DFT results

Co<sub>3</sub>NiGeSi<sub>3</sub> (space group R3, rhombohedral)
functional: hybrid DFT (HSE06)
formation energy: -0.27 eV/atom

CsSnSb (space group P3m1, trigonal)
functional: DFT (PBEsol)
volume: 39.7 Å³/atom

Ca2CdZn2Te5 (space group I-4m2)
functional: r2SCAN+D4
volume: 35.1 Å³/atom

ordered Mg<sub>0.5</sub>Zn<sub>0.5</sub>BeSe<sub>2</sub> (space group I-4, tetragonal)
functional: PET-MAD-S 1.6+D3(BJ) (machine-learned potential)
bulk modulus: 66 GPa

Ga<sub>4</sub>C<sub>3</sub> (space group R-3m, rhombohedral), (0001)-plane biaxial strain: +0.8%
functional: HISS
theoretical band gap: 1.58 eV

AuAsO<sub>2</sub> (space group P2<sub>1</sub>/m, monoclinic), (001) in-plane biaxial strain of +1.6%, no out-of-plane cell relaxation
functional: hybrid DFT (HSE06)
theoretical smallest direct gap: 2.833 eV

ordered Cs<sub>0.75</sub>Rb<sub>0.25</sub>MgBi (space group I4mm, tetragonal)
functional: DFT (r2SCAN)
electron effective mass: 0.11 m_e

ordered Ta<sub>0.5</sub>Nb<sub>0.5</sub>W<sub>3</sub> (space group P4/mmm, tetragonal)
functional: PBEsol+DMFT
largest lasting moment of a d shell in the paramagnet: 0.000 μB
largest instantaneous moment of a d shell: 1.692 μB
mass enhancement of the quasiparticles: 1.007

TiNbCN (space group R-3m, rhombohedral)
functional: HISS+SOC
theoretical band gap: 0.00 eV

CsLiMgTe<sub>2</sub> (space group C2/m, monoclinic)
functional: DFT (PBEsol)
formation energy: -1.04 eV/atom

AgSeF<sub>6</sub> (space group Fm-3m, cubic)
functional: hybrid DFT (HSE06)
volume: 18.6 Å³/atom

In<sub>2</sub>BiSbSe<sub>4</sub> (space group P2/m, monoclinic)
functional: DFT (r2SCAN)
remark: without LO-TO splitting
highest zone-center phonon: 136 cm-1

TiCoMo (space group Imma, orthorhombic)
functional: DFT (PBEsol)
lowest optical phonon at the zone centre (negative if imaginary): 59.21 cm⁻¹

ordered Ti<sub>2</sub>In<sub>0.5</sub>Ga<sub>0.5</sub> (space group C2/m, monoclinic)
functional: WC
density of states within about 0.2 eV of the Fermi level: 0.847 states/eV per atom

LiS (space group P-1)
functional: rev-vdW-DF2
volume: 17.6 Å³/atom

Hf<sub>4</sub>PtPd (space group P4/mmm, tetragonal)
functional: HISS
density of states within about 0.2 eV of the Fermi level: 0.449 states/eV per atom

Ti<sub>6</sub>Ga<sub>2</sub>C (space group Fm-3m, cubic)
functional: PBEsol+DMFT
largest lasting moment of a d shell in the paramagnet: 0.283 μB
largest instantaneous moment of a d shell: 1.640 μB
mass enhancement of the quasiparticles: 1.284

ordered Ba<sub>2</sub>Zn<sub>0.5</sub>Cd<sub>0.5</sub> (space group Cmmm, orthorhombic), (001)-plane biaxial strain: -3%
functional: PET-OMat-S (machine-learned potential)
volume: 43.7 Å³/atom

In<sub>2</sub>PdNi (space group P4/mmm, tetragonal), +6.75% shear deformation between [001] and [100]
functional: HSEsol
density of states within about 0.2 eV of the Fermi level: 0.304 states/eV per atom
mean Fermi velocity: 9.833 10⁵ m/s
energy relative to the unstrained cell: 15.34 meV/atom
shear stress: 4.734 GPa

LaRuSi (space group P4/nmm, tetragonal)
functional: vdW-DF-cx
density of states within about 0.2 eV of the Fermi level: 0.741 states/eV per atom

LuCoC (space group P4<sub>2</sub>/mmc, tetragonal)
functional: BEEF-vdW
volume: 14.4 Å³/atom

Ag<sub>2</sub>InBS<sub>4</sub> (space group I-4, tetragonal)
functional: DFT (r2SCAN)
electron effective mass: 0.20 m_e

Mg4Pd3In (space group P4/mmm)
functional: hybrid DFT (HSE06)
formation energy: -0.68 eV/atom

Pr<sub>2</sub>CuNi<sub>3</sub>B<sub>4</sub> (space group C222, orthorhombic)
functional: hybrid DFT (HSE06)
theoretical band gap: 0.00 eV